Simulation summary

Formula	Symmetry	Case	Method	Remark	Mean inverse phonon lifetime at 0.5 THz from defect-induced force-constant changes alone [ns⁻¹]	Mean inverse phonon lifetime at 1.5 THz from defect-induced force-constant changes alone [ns⁻¹]
rhombohedral ZnInGaO4	No. 160	S-on-O substitution (S_O), 1×10²⁰ cm⁻³ neutral defects on Ga1Zn3-coordinated oxygen sites of the ordered structure	HSE06 (partly with r2SCAN force constants) + T-matrix and Boltzmann transport	the same calculation in r2SCAN missed its lab check; the real, disordered material conducts heat much less well	0.0038	0.69